First-principles data

SevenNet-0 (machine-learned potential) run on YHfB4 (#71) finished: bulk modulus = 199 GPa
r²SCAN+rVV10 run on CuSiO3 (Pmma) (remark: not the ground state) finished: largest spin moment on one atom = 0.695 μB
LDA run on HfTa2S4Se2 (#164) finished: density of states within about 0.2 eV of the Fermi level = 0.483 states/eV per atom
r2SCAN run on WCu3 (#25) finished: density = 12.17 g/cm³, mean distance to the nearest neighbour = 2.521 Å, lattice constant a = 2.521 Å, lattice constant b = 4.258 Å, lattice constant c = 4.758 Å, mean distance from the Cu site to its 12 nearest neighbours = 2.625 Å